Computed values

Task: estimate the PET-OMat-S (machine-learned potential) result for AlB3N4 (P-4m2) (-3% biaxial strain in the (110) plane).
Answer: atomic volume 6.7 Å³/atom

Q: What does GGA-PBE give for HfZrW2P4 (Pmm2) (remark: doubtful)?
A: The electronic DOS in a window of about ±0.2 eV centered on the Fermi energy is 0.157 states/eV per atom.

Task: estimate the SevenNet-0 (machine-learned potential) result for Ru$_3$Ir (R$\bar{3}$m, #166).
Answer: atomic volume 14.2 Å³/atom

Task: estimate the GGA-PBE result for Hf$_4$CN$_3$ (Pmmm, #47) (uniaxial [001] strain of +2.4%, laterally clamped).
Answer: electronic DOS in a window of about ±0.2 eV centered on the Fermi energy 0.291 states/eV per atom, elastic strain energy 9.496 meV per atom and tension-positive uniaxial stress 10.54 GPa

Q: What does r2SCAN+D3(BJ) give for KCu3O2 (R-3m) (at 2.5 GPa)?
A: The electron band mass is 1.20 m_e.

Task: estimate the r2SCAN+rVV10 result for PbHgI4 (R-3m) (remark: without LO-TO splitting).
Answer: top zone-centre optical mode 131 cm^-1

Task: estimate the r2SCAN meta-GGA result for ZnCdS$_2$ (P3m1, #156) (remark: doubtful: it includes the strain energy of another functional's geometry).
Answer: energy per atom referenced to the R3m structure 0.27 meV per atom

Task: estimate the GGA-PBE result for NbMo2 (P-3m1) (+1.5% shear strain between [1-100] and [0001]).
Answer: average nearest-neighbor distance 2.759 Å, distance from molybdenum to the closest atom in its first coordination shell 2.754 Å and first-shell Mo bond distance (max.) 2.793 Å

Q: What does LAK give for V$_6$GeGa (Pm$\bar{3}$, #200) (remark: doubtful)?
A: The atomic volume is 13.9 Å³/atom.

Task: estimate the PBE+D3(BJ) result for PbZnI4 (P3m1) (-1.2% biaxial strain in the (0001) plane).
Answer: hole eff. mass (directional harmonic avg.) 0.826 m_e, elastic strain energy 1.560 meV per atom and avg. in-plane stress (+ = tension) -0.570 GPa

Task: estimate the r2SCAN meta-GGA result for SiGe$_5$N$_8$ (Pm, #6) ([001] axis strained uniaxially by +1.5%).
Answer: first-shell N bond distance (max.) 1.878 Å and average transverse strain -0.433 %

Task: estimate the MACE-MPA-0 (machine-learned potential) result for PbSi$_2$C$_2$Sn (P3m1, #156) (remark: without LO-TO splitting).
Answer: top zone-centre optical mode 725 cm^-1

When unstrained Si (orthorhombic o-Si24 (CAS zeolite type), Cmcm) is measured, the band gap is 1.3 eV (quasidirect, approximate).
Task: estimate the GGA-PBEsol result for open-framework silicon (Si24) (Cmcm, #63) ((100) in-plane biaxial strain of -1.5%).
Answer: calculated band-gap energy 0.30 eV

Task: estimate the PET-MAD-S 1.6 (machine-learned potential) result for InYN$_2$ (P4/mmm, #123).
Answer: elastic constant C$_{44}$ 105.0 GPa, Poisson's ratio (Hill) 0.228, longitudinal sound speed in the polycrystalline material 6.592 km/s, transverse sound velocity v$_t$ of the polycrystalline aggregate 3.913 km/s and elastic-constant Debye temperature T$_D$ 538.5 K

Task: estimate the DFT-LDA result for PdNi3Ge4 (Pm) (-2.4% biaxial strain in the (010) plane).
Answer: electronic DOS in a window of about ±0.2 eV centered on the Fermi energy 0.277 states/eV per atom, elastic strain energy 7.172 meV per atom and avg. in-plane stress (+ = tension) -3.525 GPa

Q: What does PBE+D3(BJ) give for chalcopyrite CdSiAs2 (I-42d) (+1.5% biaxial strain in the (001) plane)?
A: The lowest optical phonon frequency at Γ (imaginary shown as negative) is 41.28 cm^-1.